{"formula": "Pt2PdNi4 intermetallic", "sg": "R3m, no. 160", "case": "(11-20) slab, 5.3 Å thick layer", "xc": "PBEsol", "surface formation energy [J m-2]": 2.29}
{"formula": "VW2GeSi5", "sg": "Fmm2, no. 42", "case": "(010) slab, 13.6 Å thick layer", "xc": "PET-MAD-S 1.6 (machine-learned potential)", "surface formation energy [J m-2]": 2.36}
{"formula": "potassium thallium oxide (KTlO2)", "sg": "R-3m, no. 166", "case": "(11-20) slab, 8.6 Å thick layer", "xc": "mBEEF", "remark": "doubtful: it includes the strain energy of another functional's geometry", "surface formation energy [J m-2]": 0.48}
{"formula": "Hf5In", "sg": "P4/mmm", "case": "(110) surface, 8.8 Å film", "xc": "HSE06", "remark": "doubtful: it includes the strain energy of another functional's geometry", "surface formation energy [J m-2]": 1.66}